We ran DFT-r2SCAN on Ti2NbBi in P4/mmm (remark: without LO-TO splitting) and found that its highest phonon wavenumber at q = 0 (without LO–TO splitting) is 246 1/cm.
We ran DFT-r2SCAN on TaNb2V2Mo in Cmmm and found that its calculated density is 9.716 g/cm^3, its mean nearest-neighbour (NN) spacing is 2.691 Å, its lattice constant a is 3.216 Å, its lattice parameter b is 4.595 Å, its unit-cell edge length c is 13.06 Å and its average nearest-neighbor distance at the 8-coordinate V site is 2.740 Å.